DFT results

Formula  Space group  System  Theory  Remark  E_vac − E_F [eV]
Fe-Ir compound Fe5Ir  Cmmm  (100) face, 8.1 Å film  DFT (LDA)  -  5.2
V2CS2  P-3m1  sheet, 2 layers  rMS-RPBEl  -  5.3
CsCl-type CaPd(110) slab  -  9.8 Å film  DFT-HSE06  -  3.0
Hf-Au-Zn compound HfAu2Zn  -  thin film exposing the (110) face, about 9 Å thick  DFT-r2SCAN  -  4.6
Mg-Rh-Ni compound Mg4RhNi  P4/mmm  (110) face, 11.0 Å film  TM  -  4.1
Ni3GeTe2  P63/mmc  sheet, 1 layer  HSE06+D3(BJ)  -  4.5
Sc2Zr3C4 (scandium zirconium carbide)  C2/m  (110) face, 12.5 Å film  vdW-DF3-opt2  -  3.7
Au3In2Sb (gold indium antimonide)  Cmcm  (010) face, 11.1 Å film  DFT-HSE06  -  4.2
OsOCl2  Immm  free-standing 2D crystal, 1 layer  rev-vdW-DF2  doubtful  5.1
Ca-Cu-Cd compound CaCu9Cd2  P4/mbm  (100) face, 4.1 Å film  HISS  -  4.3
HfTiNbN3  P3m1  (11-20) surface, 9.3 Å film  DFT-HSE06  -  2.9
Sc-Ta-Ru compound ScTa2Ru  Immm  (010) face, 6.7 Å film  DFT-r2SCAN  -  4.5
Ag-Cu compound Ag3Cu4  I4/mmm  (100) face, 5.7 Å film  DFT-PBEsol  doubtful: the cells may differ in a second way, such as a distortion that only some of them made, so their differences needn't come from the stated change  4.4
Li2RuSnO6 (lithium ruthenium tin oxide)  Pnn2  (100) face, 9.8 Å film  DFT-PBEsol  doubtful  6.1
Ba4InO  -  (001) film, about 9 Å thick (on the ordered crystal's own axes), with Ca for the outermost Ba  DFT-PBEsol  -  2.6
CoCr2Te4 (cobalt chromium telluride)  -  thin film exposing the (001) face, about 12 Å thick (on the ordered crystal's own axes), with Se for the outermost Te  DFT-HSE06  -  5.0